Q: What does DFT-r2SCAN give for the (1 1 0) surface plane of monoclinic Ti7Mn2 intermetallic (C2/m, No. 12) (11.5 Å film)?
A: The mean density of states in a window of roughly ±0.2 eV centred on EF is 0.968 states/eV per atom.

Q: What does DFT-HSE06 give for the (1 1 0) surface plane of tetragonal Y2PtAl intermetallic (P4/mmm, No. 123) (5.0 Å film)?
A: The mean density of states in a window of roughly ±0.2 eV centred on EF is 0.944 states/eV per atom.

Q: What does DFT-PBEsol give for tetragonal Ni7As2Te(1 0 0) (I4/mmm, No. 139) (5.7 Å film)?
A: The mean density of states in a window of roughly ±0.2 eV centred on EF is 0.824 states/eV per atom.

Task: estimate the HISS result for the (0001) surface plane of rhombohedral ScPt3Ga3 intermetallic (R-3, No. 148) (11.7 Å film).
Answer: mean density of states in a window of roughly ±0.2 eV centred on EF 0.229 states/eV per atom

Q: What does DFT-PBEsol give for Mg4ZnIn5 (P4/mmm) (remark: doubtful)?
A: The mean density of states in a window of roughly ±0.2 eV centred on EF is 0.372 states/eV per atom.

Q: What does DFT-PBEsol give for monoclinic yttrium palladium germanide Y2PdGe(0 0 1) (P21/m, No. 11) (14.5 Å film)?
A: The mean density of states in a window of roughly ±0.2 eV centred on EF is 0.446 states/eV per atom.

Q: What does DFT-PBEsol give for tetragonal strontium magnesium palladium silicide SrMgPdSi2 (I-4m2, No. 119)?
A: The mean density of states in a window of roughly ±0.2 eV centred on EF is 0.317 states/eV per atom, the Voigt–Reuss–Hill shear modulus is 50.19 GPa, the VRH Young's modulus is 125.0 GPa, the C11 is 132.5 GPa, the C12 is 45.78 GPa and the C13 is 56.40 GPa.

Task: estimate the r²SCAN+rVV10 result for the (11-20) surface plane of hexagonal MoRu2Co intermetallic (P-6m2, No. 187) (4.0 Å film).
Answer: mean density of states in a window of roughly ±0.2 eV centred on EF 0.753 states/eV per atom, spin polarisation near the Fermi level -21.39 % and largest atomic spin magnetic moment 2.130 μB

Task: estimate the DFT-r2SCAN result for the (1 0 0) surface plane of monoclinic Pt5Ag6 intermetallic (C2/m, No. 12) (9.1 Å film).
Answer: mean density of states in a window of roughly ±0.2 eV centred on EF 0.691 states/eV per atom

Task: estimate the DFT-HSE06 result for the (010) surface of Ag4CuIn (Amm2) (8.8 Å film) (remark: doubtful).
Answer: mean density of states in a window of roughly ±0.2 eV centred on EF 0.323 states/eV per atom

Q: What does DFT (LDA) give for the (11-20) surface plane of hexagonal LaNiGa intermetallic (P63/mmc, No. 194) (8.5 Å film)?
A: The mean density of states in a window of roughly ±0.2 eV centred on EF is 0.878 states/eV per atom.

Q: What does DFT-HSE06 give for rhombohedral Mg2Pd4AuBi intermetallic (R-3m, No. 166)?
A: The mean density of states in a window of roughly ±0.2 eV centred on EF is 0.288 states/eV per atom.

Q: What does HSE12 give for monoclinic Sr2In2Al intermetallic (C2/m, No. 12)?
A: The mean density of states in a window of roughly ±0.2 eV centred on EF is 0.335 states/eV per atom.

Q: What does optB88-vdW give for the (001) surface of TaSn (P213) (5.4 Å film)?
A: The mean density of states in a window of roughly ±0.2 eV centred on EF is 0.759 states/eV per atom.

Task: estimate the MS-B86bl result for monoclinic niobium copper telluride NbCuTe2 (P21/m, No. 11).
Answer: mean density of states in a window of roughly ±0.2 eV centred on EF 0.327 states/eV per atom

Q: What does DFT-r2SCAN give for a (110) surface slab of ZrPtZnIn intermetallic (about 9 Å thick, with Cd for the outermost In) (remark: doubtful)?
A: The mean density of states in a window of roughly ±0.2 eV centred on EF is 0.675 states/eV per atom.

Q: What does DFT-PBEsol give for trigonal nickel copper antimonide NiCuSb2(11-20) (P-3m1, No. 164) (14.2 Å film)?
A: The mean density of states in a window of roughly ±0.2 eV centred on EF is 0.438 states/eV per atom.

Task: estimate the DFT-HSE06 result for D0a NbPt3.
Answer: mean density of states in a window of roughly ±0.2 eV centred on EF 0.429 states/eV per atom

Task: estimate the DFT-PBEsol result for the (11-20) surface of V4AuC2S (P-6m2) (4.5 Å film).
Answer: mean density of states in a window of roughly ±0.2 eV centred on EF 0.829 states/eV per atom

Q: What does DFT-PBEsol give for tetragonal Ti4NbGa3 intermetallic (I4/mmm, No. 139)?
A: The mean density of states in a window of roughly ±0.2 eV centred on EF is 0.469 states/eV per atom, the Voigt–Reuss–Hill shear modulus is 57.38 GPa, the VRH Young's modulus is 150.9 GPa, the C11 is 232.2 GPa, the C12 is 42.87 GPa and the C13 is 127.0 GPa.

Task: estimate the r²SCAN+D3(BJ) result for a nanosheet of rhombohedral nickel telluride NiTe (R3m, No. 160) (2 layers).
Answer: mean density of states in a window of roughly ±0.2 eV centred on EF 0.724 states/eV per atom

Task: estimate the DFT-r2SCAN result for tetragonal strontium lanthanum telluride SrLa4Te5(1 0 0) (I4/mmm, No. 139) (6.8 Å film).
Answer: mean density of states in a window of roughly ±0.2 eV centred on EF 0.526 states/eV per atom

Task: estimate the optB86b-vdW result for L12 Fe3Ni(1 1 1) (Pm-3m, No. 221) (6.0 Å film).
Answer: mean density of states in a window of roughly ±0.2 eV centred on EF 1.154 states/eV per atom, spin polarisation near the Fermi level -60.21 % and largest atomic spin magnetic moment 2.617 μB

Q: What does DFT-PBEsol give for the (1 0 1) surface plane of tetragonal Y5CuGa4 intermetallic (P4/mmm, No. 123) (3.4 Å film)?
A: The mean density of states in a window of roughly ±0.2 eV centred on EF is 1.072 states/eV per atom.